{"formula": "W(CO)6 on bare θ-phase TaN(0001) terminating in Ta", "case": "non-dissociative adsorption, θ = 1.12 nm⁻²", "xc": "r2SCAN+rVV10", "remark": "the surface is metastable, as it has a lower form", "net charge of the adsorbed species by Bader partitioning [e]": -5.60, "adsorption-induced work function change [eV]": 0.00}
{"formula": "SiI* → I* + Si* on Co/Si-terminated CoSi2(110)", "xc": "harmonic transition-state theory on optB88-vdW//rev-vdW-DF2", "remark": "the same calculation in rev-vdW-DF2 missed its lab check on barriers", "200 °C forward rate constant, log10(k/s⁻¹)": 9.0, "300 °C forward rate constant, log10(k/s⁻¹)": 9.7, "400 °C forward rate constant, log10(k/s⁻¹)": 10.1, "log10 of the reverse reaction rate per site in s⁻¹ at unit coverages and 300 °C": 9.6}
{"formula": "hydroxylated alpha-phase Al2O3 (0001) with 15.3 × 10¹⁴ bridging OH groups per cm²", "case": "surface O atom (bonded to H and 2 Al, and to Al of the adsorbate; donating 2 H bonds to O; 0.2 Å above the adsorbate-free surface's top heavy atom) beside intact adsorbed Al(NMe2)3, coverage 0.73 × 10¹⁴ cm⁻²", "xc": "PBEsol ΔSCF on r2SCAN+rVV10 geometries", "remark": "its lab check passed, but had no case like this", "O 1s core ionization energy (relative to the vacuum level of the surface with no adsorbate, calibrated using one experimental peak) [eV]": 536.24, "O 1s CLS relative to the substrate component [eV]": 1.90}
{"formula": "α-cristobalite SiO2(101) with 4.9 single Si-OH groups per nm²", "case": "reaction CoCp(CO)2 → Co(C5H5)(CO)* + CO (neutral ligand's displacement), 1.63 nm² supercell", "xc": "transition-state theory on ωB97M-V//r2SCAN+rVV10", "remark": "not checked against measurements", "log10 of the reaction rate per free site in s⁻¹ from the gas at 1 Torr and 100 °C": -12.5, "log10 of the reaction rate per free site in s⁻¹ from the gas at 1 Torr and 200 °C": -9.7, "log10 of the reaction rate per free site in s⁻¹ from the gas at 1 Torr and 300 °C": -7.8, "log10 of the reaction rate per free site in s⁻¹ from the gas at 1 Torr and 400 °C": -6.5, "log k (base 10, s⁻¹) referenced to the adsorbed state, T = 100 °C": -9.0, "log k (base 10, s⁻¹) referenced to the adsorbed state, T = 200 °C": -4.2}
{"formula": "the fourth transition state in the aqueous cleavage of the Si-N bond of Si(NH2)(OH)2-N(SiH3)2 (a cluster model of silicon nitride) by OH⁻ with N(CH3)4⁺", "case": "3 further explicit waters, etchant at 1 mol/L, its parts already together, associative path; at this point: Si-N breaks and H transfer", "xc": "B3LYP-D4/C-PCM", "d(Si–N) for the bond to the leaving group [Å]": 2.559, "imaginary frequency magnitude [cm⁻¹]": 135}
{"formula": "a-TiO2", "case": "one N2 molecule, at one cell's bottleneck, in a ring of 5 Ti and 5 O atoms, centred 1.59 Å from the nearest atom of the undisturbed glass, closest contact N to O 2.25 Å", "xc": "r2SCAN on r2SCAN+rVV10 geometries", "remark": "not checked against measurements; a learned potential made the glass; bonds of the glass change", "bottleneck energy of the easiest permeation path through the glass, relative to the permeant in vacuum [eV]": 3.57, "diffusion barrier (highest point on the lowest-barrier path through the glass, relative to the lowest-energy site) [eV]": 2.89}
{"formula": "SiH3 adsorbed on Si-terminated IrSi(011) (axes b < a < c) precovered with 2.5 CH2CHCH2 per nm²", "case": "1.57 nm² cell", "xc": "rev-vdW-DF2", "shortest Si–Ir bond length between adsorbate and surface [Å]": 2.34, "shortest H–Ir bond length between adsorbate and surface [Å]": 1.72, "d_max(Si-H) within the adsorbate [Å]": 1.78}
{"formula": "a-InGaO (In:Ga = 3:1)", "case": "In atom (neighbours O at 2.06, 2.08, 2.10, 2.16 and 2.32 Å; nearest metal In at 3.22 Å), no defects, quench #6", "xc": "r2SCAN", "remark": "not checked against measurements; a learned potential made the glass", "initial-state In 1s binding energy relative to the average for indium in the defect-free film [eV]": -0.26}